First-principles data

CoCu (P-3m1), at 15 GPa | DFT (PBEsol) | volume change -6.319 %
monoclinic Rb2ScSbTe4 (P2/m, No. 10) | DFT (LDA) | calculated minimum vertical band gap 1.163 eV
trigonal NbW3S5Te3 (P3m1, No. 156), +3% biaxial strain in the (0001) plane, other dimensions held | r²SCAN+D3(BJ) | calculated band gap Eg 0.00 eV
tetragonal CsNa2TaSe4 (I-42m, No. 121) | AM05 | θD^el 131.4 K